First-principles data

CaZnSi (P-6m2, hexagonal) | MACE-MPA-0 (machine-learned potential) | formation energy from the elements: -0.43 eV atom⁻¹
TiWAl6 (C2/m, monoclinic) | DFT-r2SCAN | formation energy from the elements: -0.33 eV atom⁻¹
Sr2Al3GaSe8 (Pm, monoclinic), keeping the Ba2Al3GaSe8 lattice | DFT-HSE06 | theoretical minimum direct band gap: 3.664 eV
PtLi8 (I4/mmm, tetragonal) | DFT-r2SCAN (remark: doubtful) | atomic volume: 16.9 Å³/atom